Computed values

## C11b WSi2 with Sn substituted on W sites at the (114)[1-10] symmetric tilt grain boundary, on the W site under the strongest compression, 1 solute/0.82 nm²
DFT-r2SCAN results
remark: not checked against measurements
ΔE_seg from a substitutional site in bulk WSi2 (negative = attractive): -0.66 eV